Simulation summary

We ran PBE on the AlSc$_2$N$_3$ (0 0 1) surface (Immm) (4.6 Å film) and found that its surface energy is 2.91 J/m².
When the BAlN$_2$ (11-20) surface (P3m1) (8.6 Å film) is calculated with CHGNet 0.3.0 (machine-learned potential), the surface energy is 0.25 J/m².
We ran PET-MAD-S 1.6 (machine-learned potential) on the marcasite-type RuAs$_2$ (1 0 0) surface (13.6 Å film) and found that its surface energy is 2.10 J/m².
When the ZnTe (1 1 0) surface (17.3 Å film) is calculated with PET-OMAD-S (machine-learned potential), the surface energy is 0.32 J/m². Measurements on it find a surface energy of 0.56 J/m² ((110) face, fracture energy, fracture experiments).
When the CoNiB (0 1 0) surface (Ima2) (4.9 Å film) is calculated with MACE-MPA-0 (machine-learned potential), the surface energy is 2.94 J/m².
When the LaCuOS (1 0 0) surface (P4/nmm) (4.0 Å film) is calculated with MACE-MPA-0 (machine-learned potential), the surface energy is 0.59 J/m².
When the CsI (1 1 0) surface (Fm-3m) (8.1 Å film) is calculated with SCAN (remark: doubtful: it includes the strain energy of another functional's geometry), the surface energy is 0.17 J/m².
We ran PBEsol on the Fe$_3$Co$_2$Ni (1 1 0) surface (P4/mmm) (8.0 Å film) and found that its surface energy is 2.37 J/m².
When the GaTaC$_2$ (11-20) surface (R3m) (5.2 Å film) is calculated with PET-MAD-S 1.6 (machine-learned potential), the surface energy is 2.09 J/m².
We ran r2SCAN+SOC on the W$_3$GeSi$_5$ (0 1 0) surface (Fmm2) (20.5 Å film) (remark: doubtful: it includes the strain energy of another functional's geometry) and found that its surface energy is 2.43 J/m².
When the WMoN (1 0 0) surface (I-4m2) (4.2 Å film) is calculated with r²SCAN, the surface energy is 1.96 J/m².
We ran LDA on the GaAlNAs (11-20) surface (P3m1) (5.3 Å film) (remark: doubtful: it includes the strain energy of another functional's geometry) and found that its surface energy is 0.62 J/m².
When the (111) surface of NiCu2 (Fm-3m) (6.3 Å film) is calculated with PBE, the surface energy is 0.85 J/m².
We ran PBEsol on the wurtzite BN (11-20) surface (3.8 Å film) (remark: doubtful: it includes the strain energy of another functional's geometry) and found that its surface energy is 2.81 J/m².
We ran PBEsol on the ScInN$_2$ (1 0 0) surface (C2/m) (14.5 Å film) and found that its surface energy is 2.17 J/m².
When the YCN (0 1 0) surface (C2/m) (5.6 Å film) is calculated with PBEsol, the surface energy is 1.33 J/m².
When the (001) surface of Ta4N5 (I4/m) (4.3 Å film) is calculated with SevenNet-0 (machine-learned potential), the surface energy is 1.35 J/m².
We ran SevenNet-0 (machine-learned potential) on the (010) surface of M'-YTaO4 (P2/c) (5.5 Å film) and found that its surface energy is 0.57 J/m².
When the (11-20) surface of Ga2CO (P3m1) (5.0 Å film) is calculated with SevenNet-l3i5 (machine-learned potential), the surface energy is 1.09 J/m².
We ran PET-OMat-S (machine-learned potential) on the Ga$_3$AlPAs$_3$ (0 1 0) surface (Cm) (9.9 Å film) and found that its surface energy is 0.63 J/m².
We ran PBEsol on the SrCu$_2$As$_2$ (1 0 0) surface (I4/mmm) (4.1 Å film) and found that its surface energy is 0.89 J/m².
We ran LDA on the MoAl$_{12}$ (0 0 1) surface (Im-3) (7.5 Å film) (remark: doubtful: it includes the strain energy of another functional's geometry) and found that its surface energy is 1.39 J/m².
When the (110) surface of Li7Sn2 (Cmmm) (11.9 Å film) is calculated with r²SCAN, the surface energy is 1.06 J/m².
We ran PW91 on the Fe (1 1 0) surface (Fm-3m) (10.8 Å film) (remark: doubtful) and found that its surface energy is 3.42 J/m². When Fe (phase not stated) is measured, the mean surface energy is 1.95 J/m² (crystal-vapour).